First-principles data

The band of the O-C stretch of CH3 bonded to O (the 3rd highest in wavenumber of 3 such; one mode per cell) at the reacting site before the step O-Hf(OMe)3* → O-HfH(OMe)2* + H2C=O (earlier: Hf(OMe)4 monomer binds at O-H and loses OMe as MeOH) on α-cristobalite SiO2(101) with 4.9 single silanols per nm² (1.6 nm² cell) was studied in PBEsol, where its average length of the stretching bonds equals 1.422 angstrom.